Computed values

Calculations on a surface Ir atom (bonded to 9 Ir, and to Cl of the adsorbate; 1.2 Å below the adsorbate-free surface's top heavy atom; one of 3 alike) beside reacted WCl6 (split into Cl5W (on Ir and O) and Cl (on Ir)) on Ir(111)-(2×2) with 0.25 ML of O in fcc sites (coverage 0.98 per nm²) with r²SCAN on r²SCAN+rVV10 geometries (remark: other products may be lower) yield a Q_Bader of Ir (ground state) of 0.15 e, a Bader atomic charge q(Ir) in the core-hole final state, hole charge counted of -0.03 e and a highest minus lowest initial-state Ir 4f7/2 core-level shift (CLS) among like atoms of 0.22 eV.